Computed values

| crystal | space group | system | theory | remark | result |
|---|---|---|---|---|---|
| gaseous Ti(C14H18)(Me)2 (C14H18 has SMILES CC1=C(C)C2=C(C)C(C)=C(C)C2=C1C) | - | from the crystal with space group P21/c, 4 formula units per primitive cell | rev-vdW-DF2 | - | dipole moment μ 1.23 D; ⟨Ti–C⟩ 2.287 Å |
| wurtzite AlN with Zn on 16.7% of the cation sites and Hf on 16.7% of the cation sites | - | (0001) film at -3% biaxial strain, one quasi-random Al32Zn8Hf8N48 cell | r²SCAN+rVV10 | not checked against measurements | longitudinal sound velocity v33^D 8.03 km s⁻¹ |
| the aqueous oxidation of the Ge-Ge bond of GeH(SiH3)2-GeH3 (a cluster model of SiGe) by HO2⁻ | - | 3 further explicit waters, etchant at 1 mol/L, multistep oxidation | ωB97M-V/SMD//B3LYP-D4 | this method missed its lab check; the change with temperature is unreliable; ωB97M-V's barriers for Ge and SiGe are far above those from measured etch rates | Gibbs free energy barrier at 80 °C (largest rise from the reactants or any preceding minimum) 123.9 kJ mol⁻¹; base-10 logarithm of the per-bond Eyring rate in s⁻¹ at 80 °C and an etchant concentration of 1 mol L⁻¹ -5.5 |
| diamond cubic Si | Fd-3m | C on Si's site next to interstitial Ni, charge 0, Cs symmetry | RPBE at r²SCAN's lattice | further local modes may be missing | mean bond length d_C–Si from the defect C to its 4 nearest Si atoms (64-atom host supercell, 1×1×1 k-mesh) 2.009 Å |
| Cl on O's site in amorphous InGaZnO4 | - | at an O site originally bonded to Ga at 1.83 Å, Zn at 1.93 Å, Zn at 1.96 Å | r2SCAN | a learned potential made the glass; not checked against measurements; one site in one model | O vacancy filling energy relative to ½Cl2 (q = 0 empty, q = +1 filled, EF at the CBM, negative if exothermic) -2.72 eV; O vacancy filling energy relative to ½Cl2 (q = +2 empty, q = +1 filled, EF at the CBM, negative if exothermic) -1.76 eV |
| V_O–2F complex near the interface of a-Al2O3 on a-InGaZnO4 | - | at a depth of 5.1 Å in amorphous Al2O3 from interface 2 | r2SCAN | one site in one model; includes a wider rearrangement of the stack; a lower structure may be missing; not checked against measurements | passivation energy with respect to molecular F2 for EF at midgap of amorphous InGaZnO4 (exothermic < 0) -4.85 eV; passivation energy, 2 HF in and H2 out, exothermic < 0, Fermi level at amorphous InGaZnO4 mid-gap 0.78 eV |
| bare Ru(0001) | - | RuO4 adsorbed on a full inhibitor layer of HCOOH (bound by HCOOH → CHO2* + ½ H2; 7.6 per nm²), 1.57 nm² cell | optB88-vdW//r²SCAN+rVV10 | not checked against measurements | adsorption energy for molecular (undissociated) adsorption, negative if favorable -1.23 eV |
| the reaction Ir(CH3C(O)CC(CH3)O)(C2H4)2* → Ir(C2H4)2* + CH3C(O)CC(CH3)O* on Ir(111) | - | - | harmonic transition-state theory on rev-vdW-DF2 | this method missed its lab check on barriers; no saddle, as the path falls straight to the products | log10 k_fwd (s⁻¹) at 200 °C 12.6; log10 k_fwd (s⁻¹) at 300 °C 12.5; log10 k_fwd (s⁻¹) at 400 °C 12.5; lg(k_rev/s⁻¹) at 300 °C, site-normalised, unit coverages 7.0 |
| gas-phase dissociative electron attachment e⁻ + HfCp(NH2)2 → HfCp(NH2)⁻ + NH2 | - | - | r²SCAN-D4//ωB97X-D3(BJ) | not checked against measurements | 0 K thermochemical threshold energy 4.10 eV |
| niobium monoarsenide | I41md | free-standing (112) nanofilm (thickness 0.45 nm), 4 atomic layers thick, inequivalent surfaces, Nb termination on top, current in the [1-10] direction at 300 K | PBEsol + non-self-consistent spin-orbit coupling on rescaled r²SCAN geometries | not checked against measurements; gapped, so only thermal carriers conduct and the value is very unsure | ballistic conductance divided by width (Gb/W) 0.207 G₀/nm; Sharvin conductance per unit area 0.0358 ×10¹⁵ S/m²; Sharvin conductance per unit area relative to the bulk value 0.684; σ/σ_bulk in the constant relaxation time approximation with τ = τ_bulk 0.295 |
| Cl on O's site in amorphous In-Ga-Zn oxide (In:Ga:Zn = 5:1:6) | - | at an O site originally bonded to Zn at 1.91 Å, Zn at 1.93 Å, Zn at 1.94 Å, Zn at 1.98 Å | HSE06 | a learned potential made the glass; not checked against measurements; one site in one model; in a larger cell the conduction band may take its electrons | (+/−) level's depth below the conduction band minimum -0.57 eV |
| Rh | Fm-3m | randomly placed interstitial O atoms, 5.8 per 100 lattice sites | PBEsol | - | root mean square deviation (RMSD) of atomic positions from the lattice sites 0.14 Å; largest principal strain against the perfect crystal at equal volume (in any cell, uncertain by up to 2 points) 0.2 %; average number of Rh neighbors per interstitial atom 4 |
| free pair of neutral copper and gallium atoms | - | lowest-lying state found, central collision (b = 0), energy in the centre-of-mass frame | scalar-relativistic ωB97M-V | not checked against measurements | closest-approach distance at 1 eV 1.743 Å; closest-approach distance at 3 eV 1.642 Å; closest-approach distance at 10 eV 1.456 Å; closest-approach distance at 30 eV 1.239 Å; closest-approach distance at 100 eV 0.997 Å; closest-approach distance at 300 eV 0.779 Å |
| amorphous indium gallium zinc oxide (In:Ga:Zn = 3:1:1 in atomic ratio) with interstitial chlorine | - | charge -1, as a chloride ion, with Cl bonded to Ga at 2.35 Å, Ga at 2.68 Å | r2SCAN | a learned potential made the glass | harmonic frequency of the defect's highest localized mode with the host clamped 307 cm-1; Bader charge on that Cl atom -0.69 e |
| α-cristobalite SiO2(101) surface with 2.4 OSi(CH3)3 and 2.4 OH groups per nm² | - | F atom (bonded to C of the surface) of reacted ClF3 (split into CH3Cl (with CH3 from the slab, with no bond to the surface), CH3F (with CH3 from the slab, with no bond to the surface) and 2 × F (on Si)), θ = 0.61 nm⁻² | PBEsol ΔSCF on r²SCAN+rVV10 geometries | not checked against measurements; one of several forms of this termination; other products may be lower | F 1s BE shift (ref. average of the inequivalent Cl-bonded F atoms in ClF3 gas) -1.53 eV |
| PtAl | P213 | free-standing wire, 0.61 nm across and running along [110],, 14-atom Al7Pt7 repeat unit, axial transport at 300 K | r2SCAN | not checked against measurements; partly reconstructed from the ideal cut | ballistic conductance at -0.2 eV relative to the Fermi level 2.81 G₀; ballistic conductance at -0.1 eV relative to the Fermi level 1.82 G₀; ballistic conductance at +0.1 eV relative to the Fermi level 1.39 G₀; ballistic conductance at +0.2 eV relative to the Fermi level 3.06 G₀ |
| the second transition state in the aqueous cleavage of the Si-N bond of Si(NHSiH3)(NH2)2-NH2 (a cluster model of silicon nitride) by water | - | 3 further explicit waters, in pure water, associative path; at this point: H transfer | ωB97M-V/SMD//B3LYP-D4 | - | WBI(Si–N_leaving) 0.57; IAO net charge q(Si) of the central atom 1.73 e; net atomic charge of the leaving N from IAO population analysis -0.86 e |
| Ti(NH)F* → TiF* + NH* on N/Ti-terminated TiN(100) | - | - | rev-vdW-DF2 | this method missed its lab check | transition-state energy relative to the adsorbed reactant 2.80 eV |
| OH-terminated m-ZrO2(-111) (4.5 bridging OH nm⁻²) | - | N atom (in C6H18N3O3Zr; bonded to 2 C and Zr, and to Zr of the surface; one of 2 alike) of the adsorbed product of the step O-Zr(NMe2)3* + O3 → O-Zr(NMe2)2(NMeCH2-OOOH)* (earlier: Zr(NMe2)4 binds at O-H and loses NMe2 as HNMe2), θ = 0.75 nm⁻² | r²SCAN+rVV10 | the product may have lower forms | shortest N-C bond distance 1.47 Å; distance from N to its farthest bonded C neighbor 1.48 Å; length of the N–Zr bond 2.20 Å; interatomic distance of the N-Zr bond (adsorbate to substrate) 2.45 Å; Δz above the uppermost heavy atom of the adsorbate-free surface 1.1 Å |
| CHOH on the (111) surface of molybdenum | - | - | rev-vdW-DF2 | - | d_min(C–Mo), adsorbate C to surface Mo 2.20 Å; d_min(O–Mo), adsorbate O to surface Mo 2.21 Å; r(C–H) within the adsorbate 1.10 Å; r(C–O) within the adsorbate 1.49 Å; r(O–H) within the adsorbate 1.00 Å |
| interstitial Ti inside the layer in free-standing monolayer 2H-WSe2 | - | - | dielectric-dependent range-separated hybrid r²SCAN | the same atoms are lower as another defect; such values missed their lab check | (+/0) level relative to the valence band maximum 0.47 eV; (+/0) level's depth below the conduction band minimum 2.11 eV; absolute (+1/0) transition level (vacuum level = 0) -5.30 eV; (0/−) level relative to the valence band maximum 2.13 eV; (0/−) level's depth below the conduction band minimum 0.45 eV; absolute (0/-1) transition level (vacuum level = 0) -3.64 eV |
| zincblende aluminium arsenide | F-43m | C dopant on an Al site, defect charge +1, carrier-phonon scattering not included | r²SCAN + T-matrix and Boltzmann transport | this method missed its lab check on dopants that give free carriers; the defect's scattering is probably a little low | concentration of defects at which the phonon thermal conductivity at 300 K falls by 10% 5.6e+18 cm^-3; concentration of defects at which the phonon thermal conductivity at 300 K falls by 50% 9.6e+19 cm^-3 |
| diamond (carbon) | - | substitutional Cl impurity, charge state -1, 2 unpaired electrons, free-carrier scattering neglected, defect concentration 1 × 10²⁰ cm⁻³ | HSE06 (partly with r²SCAN force constants) + T-matrix and Boltzmann transport | the same calculation in r2SCAN missed its lab check on dopants that give free carriers; leaves out scattering by the defect's spin or reorientation; from a small supercell, whose images affect the defect strongly | average inverse phonon lifetime due to defects at 4 THz 0.70 ns⁻¹; average inverse phonon lifetime due to defects at 6 THz 5.7 ns⁻¹; average inverse phonon lifetime due to defects at 8 THz 75 ns⁻¹; average inverse phonon lifetime due to defects at 12 THz 170 ns⁻¹; average inverse phonon lifetime due to defects at 16 THz 140 ns⁻¹; average inverse phonon lifetime due to defects at 24 THz 150 ns⁻¹ |
| bare RuAl (110) substrate | - | Al atom (in C4H10AlO; bonded to O and C, and to 2 Ru of the surface) of reacted AlMe2(OiPr) (split into C4H10AlO (on Al and Ru) and CH3 (on Ru)), θ = 1.00 nm⁻² | r²SCAN ΔSCF on r²SCAN+rVV10 geometries | not checked against measurements; other products may be lower | core-level Al 2p3/2 binding-energy shift (relative to Al bonded to O and 2 C in gaseous AlMe2(OiPr), after adding the adsorbate-free surface's work function) -2.28 eV; initial-state part of the Al 2p3/2 shift (relative to Al bonded to O and 2 C in gaseous AlMe2(OiPr), after adding the adsorbate-free surface's work function) 0.84 eV; final-state (screening) part of the Al 2p3/2 shift (relative to Al bonded to O and 2 C in gaseous AlMe2(OiPr), after adding the adsorbate-free surface's work function) -3.12 eV |